2×1-reconstructed (100) face of silicon with one hydrogen atom chemisorbed on every dimer atom, gain peak (mostly the bend of CH bonded to two C) in the infrared difference spectrum (after less before, reacting groups only, field normal to the surface, 20 cm-1 line width) of the step Si-H* + CoCp2 → Si-C5H5* + CoH(C5H5), 1.2 nm² cell by r2SCAN+rVV10 (remark: not checked against measurements; the product may have lower forms) → infrared intensity gained (per cell, as that of one line of the same height) 1.5 km/mol
zinc-blende GaP in F-43m, Zr on Ga's site, charge -1, spin 1, about Td symmetry, nucleus: P with 4 Ga at 2.35 to 2.36 Å, 5.98 Å from the atom with the most spin, mean of 12 alike by DD-PBE0 on HSE06 geometries (remark: a mean over unlike nuclei or directions; the isotropic part lacks core polarization) → isotropic ³¹P hyperfine coupling a 7.62 MHz, axial ³¹P hyperfine coupling b (A∥ = a + 2b) 0.76 MHz
α-cristobalite SiO2(101) with 4.9 single silanols per nm², reaction O-Ti(C5H5)(NMe2)2* + O3 → O-Ti(NMe2)2(C5H5O3)* (oxidant's insertion; following O-H* + TiCp(NMe2)3 → O-Ti(C5H5)(NMe2)2* + HNMe2; the grafted Ti is bonded to one O of the surface), 1.63 nm² cell by RPBE//r2SCAN+rVV10 (remark: not checked against measurements; an electron probably moves on adsorption; the surface has already gained unpaired spins) → adsorption energy before reaction (negative if bound) -0.60 eV
β-Si3N4(0001) with 6.0 NH2 and 6.0 NH per nm², etch step (*N)2(*NH)Hf(NH2) + HF(g) → (*N)2(*NH)HfF + NH3(g) (HF replacing NH2; Hf in place of the reacting Si atom; the site also has a dative bond to *NH), 1.50 nm² cell by rev-vdW-DF2//r2SCAN+rVV10 (remark: not checked against measurements; a proton is already shared or passed in the adsorbed state) → adsorption energy before reaction (negative if bound) -1.09 eV
second transition state in the aqueous cleavage of the Si-O bond of Si(OH)3-OB(OH)3⁻ (a cluster model of borosilicate glass) by H2F3⁻, 3 further explicit waters, etchant at 1 mol/L, associative path; at this point: H transfer by B3LYP-D4/C-PCM (remark: continuum solvation is poor at so high a charge) → Si-O distance (bond to the leaving group) 1.781 Å, magnitude of the imaginary frequency 441 cm-1
near-interface Ga dangling bond with three N back-bonds at SiO₂ on both polar faces of Al₀.₂₅Ga₀.₇₅N, 0.6 Å into the Al0.25Ga0.75N from interface 1, the metal face, (0001), of Al0.25Ga0.75N against SiO2, total charge 0, reaction: among the atoms of Ga-H + HF, a step that breaks Ga-H and O-H and forms Al-F, Ga-O, Ga-O and H-H by HISS (remark: one path at one site in one model; a more direct path may be much lower; may include a change elsewhere in the stack; more than one step, with one saddle converged; not checked against measurements) → energy of the transition state relative to the neutral passivated site alone and HF in the gas -0.34 eV
baddeleyite-type hafnium dioxide, N-Li pair (N_{O}–Liᵢ), charge +1, spin 1/2, on the O site with 3 Hf at a mean 2.08 Å, about C1 symmetry, nucleus: O with 3 Hf at 2.07 to 2.15 Å and 1 Li at 2.27 Å, 2.67 Å from the atom with the most spin by r2SCAN on HSE06 geometries (remark: this charge is never the stable one) → quadrupole coupling eQVzz/h of ¹⁷O -1.21 MHz, net spin on the atom (in its Voronoi cell) 0.042 electrons
LiF(100) surface, ligand transfer F* + SiCl4 → Cl* + SiFCl3, which hands Cl to a top Li atom (originally bonded to 5 F), 1.18 nm² cell by RPBE//r2SCAN+rVV10 (remark: r2SCAN+rVV10 missed its lab check on barriers; a higher saddle may lie on the way; a lower path may exist; the saddle covers only a later part of the step; the saddle covers only part of the step) → reverse barrier (from the adsorbed products) 1.17 eV
interstitial O atom near the interface of a SiO₂ layer on Si(110), 1.7 Å into the Si from interface 1, bonded to 2 Si at charge 0, bonded to 2 Si at charge -2 by TASK (remark: one site in one model; one charge is only metastable; its rebonding leaves an atom further out short of a bond; the defect moves or rebonds away from this site; its depth differs with its charge; the same calculation in HSE06 missed its lab check) → transition level above valence band of Si (0/-1) 3.92 eV, transition level above valence band of Si (0/-2) 2.37 eV
reaction Co(acac)2* → Co(CH3C(O)CHC(CH2)O)(acac)* + H* on Si-terminated CoSi2(111) precovered with 6.1 Co per nm², 1.49 nm² cell, acac: acetylacetonate by r2SCAN+rVV10//rev-vdW-DF2 (remark: the same calculation in rev-vdW-DF2 missed its lab check on clean surfaces' barriers; may be bound too weakly, as this method favours another spin) → energy of the transition state relative to the gas-phase reactant -2.59 eV, energy of the transition state less that on the clean surface, both relative to the gas -1.10 eV
a regular As-As bond with added S near the interface of Al2O3 on As-terminated In0.5Ga0.5As(001), 1.2 Å into the In0.5Ga0.5As from interface 1, the upper As-terminated (001) face of In0.5Ga0.5As against Al2O3 by TASK (remark: one site in one model; shallow levels aren't counted; the passivant doesn't stay bonded at the defect; includes a wider rearrangement of the stack) → stable charge with the Fermi level at the VBM of In0.5Ga0.5As 1 e, stable charge with the Fermi level at the CBM of In0.5Ga0.5As -2 e
w-aluminium nitride, B-Y pair (BAl–YAl), charge +1, spin 1/2, about Cs symmetry, nucleus: Y with 5 N at 2.15 to 2.96 Å, part of the defect, 2.96 Å from the atom with the most spin by HSE06 hybrid DFT (remark: the isotropic part lacks core polarization) → isotropic ⁸⁹Y hyperfine coupling a 1.21 MHz, axial ⁸⁹Y hyperfine coupling b (A∥ = a + 2b) -0.47 MHz
zinc-blende CdTe in F-43m, Cl on Te's site next to Na on Cd's site, charge 0, atom: Cl with 1 Na at 2.69 Å and 3 Cd at 2.86 to 2.88 Å, part of the defect by r2SCAN ΔSCF (remark: such values missed their lab check, which had only other elements) → core-level Cl 2p binding-energy shift (relative to Cl on Te's site at charge +1) -0.07 eV, initial-state part of the Cl 2p shift (relative to Cl on Te's site at charge +1) -0.28 eV, final-state (screening) part of the Cl 2p shift (relative to Cl on Te's site at charge +1) 0.21 eV
MoCl₄/H₂/NH₃ thermal ALD of Mo₂N on Mo/N-terminated β-Mo₂N(001), doses: 10 Pa for 2 s then 100 Pa for 10 s then 100 Pa for 10 s, with 5 s purges by a mean-field microkinetic model on optB88-vdW//rev-vdW-DF2 (worse than guessing on published processes) (remark: this model missed its lab check; the model lacks some of a nitride's states, so a lack of growth may be false; saturation is unsure, as dense layers rebuild the surface; self-limited growth, off the film's composition) → net Mo growth per cycle (400 °C) 0.54 atoms/nm², net N growth per cycle (400 °C) 0.54 atoms/nm²
heavily Mn-doped 4H-SiC (P6_3mc) with 6.25% substitution on the C sublattice (3.0×10²¹ cm⁻³), q = 0 dopants repeated periodically, hexagonal site bonded to 4 Si, r2SCAN lattice constants of the undoped host, Cₛ site symmetry, spin-orbit omitted by r2SCAN meta-GGA (remark: not checked against measurements; another form is close in energy, and other methods may prefer it) → computed mean energy of the majority-spin Mn d level in the gap (above the valence band edge) 0.66 eV, computed bottom of the majority-spin Mn d level in the gap (above the valence band edge) -0.37 eV, computed top of the majority-spin Mn d level in the gap (above the valence band edge) 1.34 eV, filling of the majority-spin Mn d level in the gap 100 %, share on Mn of the majority-spin Mn d level in the gap 70 %
nitrided SiO2 on the polar faces of 4H-SiC, O atom (bonded to 3 Si at 1.72 to 1.83 Å; 4.4 Å from the defect's centre; 3.5 Å into the amorphous SiO2 from the interface at the C face (000-1) of 4H-SiC) at an O vacancy (charge +2; 4.3 Å into the amorphous SiO2 from the interface at the C face (000-1) of 4H-SiC) in a stack by HSE06 ΔSCF (remark: atoms' shifts narrowly missed their lab check; one small model of the interface; atoms move off their sites) → core-level O 1s binding-energy shift (relative to the mean line inside the amorphous SiO2 without the defect) 3.29 eV